First-principles data

At the HSE06 on r²SCAN geometries level, a Ga atom (bonded to 4 O and 1 H; to 4 O without the defect; 1.75 Å from the defect) at an O vacancy with one H 3.6 Å away (charge -1; as H on metal; the missing O was bonded to 2 Ga and 1 Zn; the metals nearest to the vacant site are Ga at 1.5 Å, Ga at 1.6 Å, Zn at 2.1 Å, Ga at 3.2 Å and Ga at 3.2 Å) in amorphous Ga-Zn oxide (Ga:Zn = 2:1) (remark: such values missed their lab check; a learned potential made the glass; metals trap two of the electrons; includes a lasting rearrangement of the glass) shows a ⁷¹Ga QCC (C_Q) of -19.6 MHz. According to r2SCAN, a Ga atom (bonded to 4 O; 3.97 Å from the defect) at an O vacancy (charge +2; the missing O was bonded to 2 Ga and 1 Zn; nearest metals Zn at 2.0 Å, Ga at 2.4 Å, Ga at 3.0 Å, Zn at 3.5 Å and In at 3.6 Å) in amorphous In-Ga-Zn oxide (In:Ga:Zn = 1:4:1) (remark: such values missed their lab check; a learned potential made the glass) has a ⁷¹Ga QCC (C_Q) of 23.8 MHz and an EFG tensor asymmetry of 0.24.